First-principles data

Task: estimate the GGA-PBEsol result for Si5C (P2/m) (-0.75% biaxial strain in the (001) plane).
Answer: density of electronic states g(E) within roughly 0.4 eV on either side of the Fermi level 0.141 states/eV per atom